Crystal & Space group & System & Method & Result \\
\hline
Cs2RbI3 & I4/mmm & +3% [001] uniaxial strain & GW (G0W0 from PBE) & calculated band gap 6.05 eV \\
Ge5Si2C & P3m1 & - & MACE-MPA-0 (machine-learned potential) & volume 19.9 Å³/atom \\
NbMoS3Se & P3m1 & -1% [1-100] uniaxial strain & PBE & density of states within about 0.2 eV of the Fermi level 0.443 states/eV per atom \\
HfMo2N3 & P-3m1 & - & MACE-MPA-0 (machine-learned potential) & lowest optical phonon at the zone centre (negative if imaginary) 61.71 cm⁻¹ \\